DFT results

| crystal | space group | method | result |
|---|---|---|---|
| bismuth tungsten oxide (Bi₃WO₇) | C2 | r²SCAN+U | Vzz at the W nucleus -11.9 ×10²¹ V/m²; ηQ(W) 0.37 |
| Ta₄AlC₂As | P6̄m2 | DFT (r2SCAN) | spectral reflectance R(λ) at 450 nm 47 %; spectral reflectance R(λ) at 550 nm 48 %; spectral reflectance R(λ) at 633 nm 50 %; spectral reflectance R(λ) at 650 nm 50 % |
| Zr₆Ge₂Si | P6̄2m | DFT (r2SCAN) | volume-normalized absorption cross section of a small nanosphere in water (400–700 nm) 15 μm²/μm³; volume-normalized absorption cross section of a small nanosphere in water (700–1350 nm) 3.6 μm²/μm³ |
| cobalt niobium sulfide (CoNbS₂) | P2₁/c | DFT (r2SCAN) | Bader partial charge averaged over Co sites 0.26 e; Bader partial charge averaged over Nb sites 1.52 e; Bader partial charge averaged over S sites -0.89 e |